First-principles data

With PBEsol, we obtain for a (11-20)-oriented Ga₅NP₃As surface (R3m, no. 160) (film 5.6 angstroms in thickness) a valence band maximum below the vacuum level of 5.22 eV.

With PET-MAD-S 1.6 (machine-learned potential), we obtain for TiTaMoIr (F-43m, no. 216) a G_VRH of 94.29 GPa, a VRH Young's modulus of 245.4 GPa, a second-order elastic constant C11 of 335.0 GPa, a second-order elastic constant C12 of 141.2 GPa, a second-order elastic constant C44 of 92.58 GPa and an isotropic Poisson ratio (VRH) of 0.301.

Calculations on Va_Ti⁰ in ZrTi₂In₅ (I4/mmm, no. 139) (32 atoms per supercell) with r2SCAN yield an average DOS within approximately ±0.4 eV of the Fermi level of 0.521 states/eV per atom.

With r2SCAN, we obtain for Rh_Ge⁰ (site 1 of 4) in RhPd₃Ge₄ (Pm, no. 6) (32-atom supercell, elemental reference states) a defect formation enthalpy ΔHf of 2.24 eV.